We ran r2SCAN meta-GGA on SrRuSi$_{3}$ (I4mm) and found that its reflectance at 450 nm is 49 %, its reflectance at 550 nm is 56 %, its reflectance at 633 nm is 64 % and its reflectance at 650 nm is 65 %.

When Li$_{4}$Mn$_{3}$Cr(PO$_{4}$)$_{4}$ (Pm) is calculated with HSE06 hybrid DFT, the calculated band gap is 3.73 eV.

When C$_{18}$H$_{14}$MnN$_{8}$O$_{4}$ (P$\bar{1}$) is calculated with r2SCAN+rVV10 shifted to the HSE06 gap, the n(0) is 1.70, the high-frequency relative permittivity is 2.90, the n at 589 nm is 1.75, the long-wavelength refractive-index anisotropy is 0.373, the optical birefringence at 589 nm is 0.421 and the Abbe number (ν$_{d}$) is 22.

When Sc$_{2}$Mn$_{3}$Co (Cmcm) is calculated with r2SCAN meta-GGA, the μ_0M_s is 0.30 T and the degree of spin polarisation at the Fermi energy is -15 %.

When RhPt (C2/m) is calculated with r2SCAN meta-GGA, the shortest Rh–Rh bond length is 2.69 angstrom and the d$_{NN}$(Rh–Pt) is 2.71 angstrom.

When Nb$_{4}$SiC$_{2}$ (Cmcm) is calculated with r2SCAN meta-GGA, the shear modulus is 120 GPa, the modulus of elasticity is 308 GPa, the transverse contraction ratio is 0.29, the mass density is 7.37 g/cm3, the bulk modulus is 239 GPa and the A^U is 0.56.

When CaTaIr (P4/nmm) is calculated with r2SCAN meta-GGA, the reflectance at 450 nm is 33 %, the reflectance at 550 nm is 43 %, the reflectance at 633 nm is 41 % and the reflectance at 650 nm is 40 %.

We ran r2SCAN+rVV10 on BaGdI$_{4}$ (C2/c) and found that its calculated band gap is 0.48 eV.

We ran r2SCAN meta-GGA on Sr2Ag2In3 (C2/m) and found that its single-crystal elastic constant C46 is -1.0 GPa.

We ran r2SCAN+rVV10 on Ca$_{2}$Al(OH)$_{6}$Br·2H$_{2}$O (P$\bar{1}$) and found that its Br 4p orbital occupancy per atom is 5.6 and its normalized first moment of the occupied Br 4p projected density of states about the VBM is -0.51 eV.

When IrPtSn$_{4}$ (P4/mmm) is calculated with r2SCAN meta-GGA, the compression modulus is 119 GPa.

When NbVRh$_{6}$ (P4/mmm) is calculated with r2SCAN meta-GGA, the average Bader volume of Nb is 11.8 Å3, the average Bader volume of V is 9.2 Å3 and the average Bader volume of Rh is 15.1 Å3.

When Ba2CuMgNi2F14 (P-1) is calculated with r2SCAN+U, the average Bader volume of Ba is 22.9 Å3, the average Bader volume of Cu is 7.4 Å3, the average Bader volume of Mg is 5.0 Å3, the average Bader volume of Ni is 7.5 Å3 and the average Bader volume of F is 12.8 Å3.

When CsLi2P (Pmmn) is calculated with r2SCAN+rVV10, the d$_{NN}$(Li–P) is 2.52 angstrom and the d$_{NN}$(Cs–Li) is 3.45 angstrom.

We ran HSE06 hybrid DFT on AgN2Br (Amm2) and found that its calculated band gap is 3.31 eV.

We ran r2SCAN meta-GGA on La$_{2}$Ir$_{3}$Ga$_{5}$ (Ibam) and found that its calculated band gap with SOC is 0.00 eV.